r2SCAN+SOC gives Mg4PtSi2 (11-20) in R-3m, no. 166 (t_film = 11.0 Å) (remark: doubtful: it includes the strain energy of another functional's geometry) a surface energy of 0.98 J/m2.
PET-OMat-S (machine-learned potential) predicts that Sc3NiZn2 (010) in Cmmm, no. 65 (t_film = 13.7 Å) has a surface energy of 1.21 J/m2.
rev-vdW-DF2 gives the (100) surface of CsCdInP2 in C2/m (13.7 Å film) (remark: doubtful: it includes the strain energy of another functional's geometry) a surface energy of 0.34 J/m2.
HSE06 gives Sr2PdAg (010) in P21/m, no. 11 (t_film = 6.9 Å) (remark: doubtful: it includes the strain energy of another functional's geometry) a surface energy of 0.61 J/m2.
HSE06 gives BaTlSb (11-20) in P63mc, no. 186 (t_film = 9.7 Å) a surface energy of 0.41 J/m2.
r2SCAN gives the (010) surface of Cs2AgNbS4 in Fddd (7.0 Å film) a surface energy of 0.20 J/m2.
MACE-MPA-0 (machine-learned potential) predicts that the (100) surface of Li3UO4 in I4/mmm (4.4 Å film) has a surface energy of 0.41 J/m2.
r2SCAN predicts that the (110) surface of HfTiAuCu in P4mm (6.9 Å film) has a surface energy of 1.80 J/m2.
PET-MAD-S 1.6 (machine-learned potential) predicts that Cs2ZnSnTe4 (100) in I-42m, no. 121 (t_film = 13.5 Å) has a surface energy of 0.20 J/m2.
BEEF-vdW gives the (001) surface of In2Sn in C2/m (13.0 Å film) (remark: doubtful: it includes the strain energy of another functional's geometry) a surface energy of 0.38 J/m2.
HSE06 gives W2Fe3P (10-10) in P63/mmc, no. 194 (t_film = 4.1 Å) (remark: doubtful: it includes the strain energy of another functional's geometry) a surface energy of 2.96 J/m2.
PET-OMAD-S (machine-learned potential) gives La3W2N6 (101) in I4/mmm, no. 139 (t_film = 3.9 Å) a surface energy of 1.01 J/m2.
r2SCAN predicts that Zr4ZnGaC2 (11-20) in P-6m2, no. 187 (t_film = 8.2 Å) has a surface energy of 1.82 J/m2.
PBEsol gives the (010) surface of Ca5LaN4 in C2/m (5.4 Å film) a surface energy of 1.10 J/m2.
r2SCAN+SOC gives the (110) surface of TiNb2 in I4/mmm (11.5 Å film) a surface energy of 2.06 J/m2.
LDA predicts that the (001) surface of SnO2 in Fd-3m (6.7 Å film) has a surface energy of 1.09 J/m2.
PET-OMat-S (machine-learned potential) predicts that BaCu2Ga5 (010) in Immm, no. 71 (t_film = 7.1 Å) has a surface energy of 0.77 J/m2.
HISS predicts that Nb4W3Mo4 (110) in C2/m, no. 12 (t_film = 13.3 Å) (remark: doubtful: it includes the strain energy of another functional's geometry) has a surface energy of 3.46 J/m2.
SCAN predicts that CsNaZnS2 (100) in C2/c, no. 15 (t_film = 10.0 Å) (remark: doubtful: it includes the strain energy of another functional's geometry) has a surface energy of 0.54 J/m2.
MS1 predicts that InAl4AsSb4 (11-20) in R3m, no. 160 (t_film = 8.7 Å) (remark: doubtful: it includes the strain energy of another functional's geometry) has a surface energy of 0.56 J/m2.
r2SCAN gives the (001) surface of PtCuZn3 in C2/c (4.3 Å film) a surface energy of 1.13 J/m2.
GAM gives TiMo6 (100) in Fmmm, no. 69 (t_film = 7.8 Å) (remark: doubtful: it includes the strain energy of another functional's geometry) a surface energy of 3.75 J/m2.
PBEsol predicts that NiCu2Al (11-20) in R3m, no. 160 (t_film = 6.5 Å) has a surface energy of 1.74 J/m2.
r2SCAN gives the (0001) surface of MoIr3 in P63/mmc (6.6 Å film) a surface energy of 2.68 J/m2.